First-principles data

[rev-vdW-DF2] dissociation of adsorbed SiIN(CH3)2 into SiN(CH3)2* and I* on Si-terminated TaSi2(10-12) (remark: not checked against measurements; the surface itself rearranges): ΔE_rxn (species adsorbed separately) = -0.31 eV
[optB88-vdW//r²SCAN+rVV10] bare Mo(110), reaction [C2H5O]* + Hf(NMe2)4 → NMe2* + [C2H5O]Hf(NMe2)3 (Hf(NMe2)4 = tetrakis(dimethylamido)hafnium) at a full inhibitor layer of ethanol (bound by EtOH → C2H5O* + ½ H2; 5.9 per nm²), less one molecule per cell,, 1.54 nm² cell (remark: not checked against measurements; the reference layer relaxed to a lower form; the separated products may be too high): ΔE, separated reactants → separated products = 0.42 eV
[rev-vdW-DF2//r²SCAN+rVV10] NH2- and H-passivated Si(100)-(2×1) with one of each on every dimer and the NH2 groups lined up on a single side of the row, reaction Si-H* + SiMe3(NMe2) → Si-NMe2* + SiHMe3 (SiMe3(NMe2) = (dimethylamino)trimethylsilane), supercell area of 1.18 nm² (remark: not checked against measurements): ΔE_rxn (separated reactants → adsorbed products) = -0.25 eV, ΔE, separated reactants → separated products = 0.03 eV, desorption energy E_des of the gas-phase product = 0.28 eV
[optB88-vdW//r²SCAN+rVV10] OH-terminated amorphous SiO2 (4.1 OH nm⁻²), reaction [C4H10O2Si]H* + MoCl5 → [C4H10O2Si]MoCl4* + HCl at a full inhibitor layer of butyltrihydroxysilane (bound by Si(nBu)(OH)3 + H* → SiC4H11O2* + H2O; 2.8 per nm²), supercell area of 1.45 nm² (remark: not checked against measurements; one patch of a glass that a learned potential made; the slab has a lower form): ΔE_rxn (separated reactants → adsorbed products) = -0.75 eV
[rev-vdW-DF2] detachment of CH2CHCH from surface-bound Co(CH2CHCH), with both CH2CHCH and Co staying adsorbed, on Co/Si-terminated CoSi(100) (remark: this method puts whole depositions too far uphill): ΔE_rxn (species adsorbed separately) = 0.58 eV
[optB88-vdW//rev-vdW-DF2] dissociation of adsorbed CH3CHNCH3 into adsorbed CH3CNCH3 and H on the Ni/Si-terminated NiSi(111) surface (remark: not checked against measurements): ΔE_rxn (species adsorbed separately) = -0.06 eV
[optB88-vdW//r²SCAN+rVV10] bare Ru(0001), reaction [C5H14NSi]* + HfCp(OMe)3 → OMe* + [C5H14NSi]Hf(C5H5)(OMe)2* (HfCp(OMe)3 = (cyclopentadienyl)trimethoxohafnium) at a full inhibitor layer of (dimethylamino)trimethylsilane (bound by SiMe3(NMe2) → SiC5H14N* + ½ H2; 1.9 per nm²), 1.57 nm² cell (remark: not checked against measurements): ΔE_rxn (separated reactants → adsorbed products) = 0.55 eV
[ωB97M-V//r²SCAN+rVV10] amorphous HfO2 with 6.7 OH per nm², reaction OH* + HCOOH → O2CH* + H2O, 1.19 nm² cell (remark: not checked against measurements; one patch of a glass that a learned potential made): ΔE_rxn (separated reactants → adsorbed products) = -1.61 eV, ΔE, separated reactants → separated products = -0.43 eV, desorption energy E_des of the gas-phase product = 1.17 eV
[RPBE//rev-vdW-DF2] reaction CCHCHCHC* + O* → CCHCHCC* + OH* on the Ir(211) surface (remark: not checked against measurements): ΔE_rxn (species adsorbed separately) = 0.16 eV
[optB88-vdW//rev-vdW-DF2] scission of surface-bound CHNH2 into surface-bound NH2 and CH on W(110) (remark: not checked against measurements): ΔE_rxn (species adsorbed separately) = -1.57 eV
[optB88-vdW//rev-vdW-DF2] Ir(CH2CHCH2)* dissociation to Ir(CH2CHCH)* + H* on Si-terminated IrSi(011) (cell axes ordered b < a < c) (remark: this method puts whole depositions too far uphill): ΔE_rxn (species adsorbed separately) = 0.67 eV
[HSE06-D3(BJ)//r²SCAN+rVV10] β-Si3N4(0001) with surface group densities of 6.0 nm⁻² (OH) and 6.0 nm⁻² (NH), reaction O-H* + HfI4 → O-HfI3* + HI, supercell area of 1.50 nm² (remark: not checked against measurements; the slab has a lower form): ΔE_rxn (separated reactants → adsorbed products) = -1.08 eV, ΔE, separated reactants → separated products = -0.57 eV, desorption energy E_des of the gas-phase product = 0.52 eV